HISS gives a neutral S interstitial in KH3Cu2S2O10 (C2/m) (36-atom cell) (remark: doubtful) a calculated maximum gap around the Fermi energy of 2.876 eV.

LDA gives Mn2SSe2 (R-3m) an orbital moment of the most magnetic element of 0.020 Bohr magnetons and a ν_H of 0.280.

HISS predicts that the (100) surface plane of TaCo4Ga3 (I4/mmm) (film 8.2 angstroms in thickness) has an average DOS within approximately ±0.2 eV of the Fermi level of 0.226 states/eV per atom, a spin polarisation of the electronic states near the Fermi level of 15.76 % and a largest local spin magnetic moment μ_spin of 1.788 Bohr magnetons.

optB88-vdW gives the (010) surface plane of Ca3Pt4Si2 (C2/m) (film 6.4 angstroms in thickness) (remark: doubtful: it includes the strain energy of another functional's geometry) a γ_surf of 1.25 J m-2.